- InGa2Sb3 (space group Imm2), (100) surface, 4.4 Å film: PET-MAD-S 1.6+D3(BJ) (machine-learned potential) surface energy γ 0.55 J m⁻²
- NaCl-type InTe(001) surface, 12.6 Å film: revPBE surface energy γ 0.07 J m⁻²
- HfZr3Mn8 (space group P3m1): DFT-PBEsol theoretical electronic band gap 0.00 eV
- YAuSn, film, in (10-10) orientation,, about 8 Å thick, with Ga for the outermost Sn: DFT-PBE mean nearest-neighbour distance 2.788 angstrom, distance between the outermost atomic planes 7.157 angstrom, dNN between a substituted site and the rest of the film 2.546 angstrom
- ordered Al0.75In1.25NP (space group Cm, No. 8): DFT (r2SCAN) (remark: doubtful: it includes the strain energy of another functional's geometry) ΔH_mix relative to Al2NP (R3m) and In2NP (R3m) -9.267 meV/atom
- RuFe, film, in (110) orientation,, about 8 Å thick, with Os for the outermost Ru: DFT-PBE density of states N(E) averaged over approximately EF ± 0.2 eV 1.305 states/eV per atom, degree of spin polarisation around EF -28.40 %, maximum local spin moment 2.679 μB
- chalcopyrite CuGaS2(110) surface, 3.8 Å film: DFT (r2SCAN) VBM depth below vacuum 5.94 eV
- SrFe2As2 (space group I4/mmm), (100) surface, 7.9 Å film: DFT-PBE (remark: doubtful) surface energy γ 0.98 J m⁻²